DFT results

PBEsol run on Li3AlN2 (I41/amd) finished: hole mass (harmonic mean over directions) = 0.232 m_e
PBEsol run on LaLuO3 (P3m1) (remark: doubtful) finished: electron effective mass = 1.43 m_e